Task: estimate the HSE06 result for a niobium dopant on a hafnium site next to a lanthanum dopant on a hafnium site in monoclinic HfO2.
Answer: transition level ε(+/2+) measured from the VBM 0.22 eV, transition level ε(+/2+) measured down from the CBM 5.47 eV, transition level ε(0/+) measured from the VBM 0.60 eV, transition level ε(0/+) measured down from the CBM 5.09 eV, transition level ε(-/0) measured from the VBM 4.00 eV and transition level ε(-/0) measured down from the CBM 1.69 eV

Task: estimate the r²SCAN with HSE06 band edges result for Al on Ge's site in Ge(SO3)2 (P21/c) (remark: further charges may be stable).
Answer: transition level ε(-/0) measured from the VBM 2.18 eV and transition level ε(-/0) measured down from the CBM 2.89 eV